First-principles data

Task: estimate the r2SCAN meta-GGA result for MnRuP in P-62m, No. 189.
Answer: ΔH_f -0.66 eV per atom

Task: estimate the r2SCAN meta-GGA result for LaAgSi2 in Cmcm, No. 63.
Answer: ΔH_f -0.47 eV per atom

Task: estimate the r2SCAN meta-GGA result for Nb13Sn3 in Pmmm (no spin).
Answer: ΔH_f -0.19 eV per atom

Q: What does r2SCAN+rVV10 give for Nd4Bi3Te in I4/mmm, No. 139?
A: The ΔH_f is -1.36 eV per atom.

Q: What does r2SCAN+rVV10 give for AuIn15Se16S8 in Cm, No. 8?
A: The ΔH_f is -0.54 eV per atom.

Task: estimate the r2SCAN+rVV10 result for Li15Ba2Al2 in R-3m.
Answer: ΔH_f -0.03 eV per atom

Task: estimate the r2SCAN+U result for Fe11O12 in P-1, No. 2.
Answer: ΔH_f -1.47 eV per atom

Task: estimate the r2SCAN meta-GGA result for L12 TaIr3.
Answer: ΔH_f -0.76 eV per atom

Task: estimate the r2SCAN+U result for LaMn3V4O12 in Im-3.
Answer: ΔH_f -2.57 eV per atom

Q: What does HSE06+D3 give for Cu2HgIn2S5 in Cm, No. 8?
A: The ΔH_f is -0.53 eV per atom.

Q: What does r2SCAN meta-GGA give for SrLa4Pt4H in P212121 (no spin)?
A: The ΔH_f is -1.04 eV per atom.

Task: estimate the r2SCAN meta-GGA result for Hg5In2S8 in I-4m2, No. 119.
Answer: ΔH_f -0.39 eV per atom